{"compound": "Cd4Sb3As", "space_group": "P21", "method": "r2SCAN+rVV10", "density [g cm⁻³]": 6.73, "energy above the convex hull of competing phases [meV/atom]": 7, "cohesion energy [eV per atom]": 2.19}
{"compound": "rhombohedral Cs1 N1 O26 Sb1 Ta1 W6", "space_group": "R3, #146", "method": "r2SCAN+U", "density [g cm⁻³]": 5.94, "energy above the convex hull of competing phases [meV/atom]": 41}
{"compound": "tetragonal sodium magnesium antimonide NaMgSb", "space_group": "P4/nmm, #129", "method": "r2SCAN+rVV10", "density [g cm⁻³]": 3.46, "energy above the convex hull of competing phases [meV/atom]": -122, "cohesion energy [eV per atom]": 2.56}
{"compound": "Zn2Al7Zr21N33", "space_group": "Cm", "method": "r2SCAN", "density [g cm⁻³]": 5.83, "energy above the convex hull of competing phases [meV/atom]": 64, "cohesion energy [eV per atom]": 6.53, "total density of states (TDOS) at E_F [per eV per atom]": 0.20}
{"compound": "triclinic Ge2 Li2 Mg1 O24 Sc4 Si6", "space_group": "P-1, #2", "method": "r2SCAN", "density [g cm⁻³]": 3.28, "energy above the convex hull of competing phases [meV/atom]": 45, "cohesion energy [eV per atom]": 6.20}
{"compound": "trigonal As1 Cr1 O6 Th1", "space_group": "P-31c, #163", "method": "r2SCAN+U", "density [g cm⁻³]": 6.97, "energy above the convex hull of competing phases [meV/atom]": -8}
{"compound": "tetragonal silver gold niobium telluride AgAu2NbTe4", "space_group": "P-42m, #111", "method": "r2SCAN+rVV10", "density [g cm⁻³]": 7.53, "energy above the convex hull of competing phases [meV/atom]": 19, "cohesion energy [eV per atom]": 3.69}
{"compound": "tetragonal Ag1 Cu1 Hg1 Si1 Te4", "space_group": "I-4, #82", "method": "r2SCAN", "density [g cm⁻³]": 6.35, "energy above the convex hull of competing phases [meV/atom]": -1, "cohesion energy [eV per atom]": 2.77}
{"compound": "cubic tantalum beryllium gallium carbide Ta3Be2GaC", "space_group": "Fd-3m, #227", "method": "PBEsol", "density [g cm⁻³]": 11.79, "energy above the convex hull of competing phases [meV/atom]": 42, "total density of states (TDOS) at E_F [per eV per atom]": 0.31}
{"compound": "TlBi2", "space_group": "P6/mmm", "method": "r2SCAN+rVV10", "density [g cm⁻³]": 11.02, "energy above the convex hull of competing phases [meV/atom]": 16, "total density of states (TDOS) at E_F [per eV per atom]": 0.47}
{"compound": "trigonal Al1 Ge1 P1", "space_group": "P3m1, #156", "method": "r2SCAN", "density [g cm⁻³]": 3.38, "energy above the convex hull of competing phases [meV/atom]": 63, "cohesion energy [eV per atom]": 4.05}
{"compound": "YWO3N", "space_group": "P41", "method": "r2SCAN", "density [g cm⁻³]": 7.37, "energy above the convex hull of competing phases [meV/atom]": 51, "cohesion energy [eV per atom]": 6.79}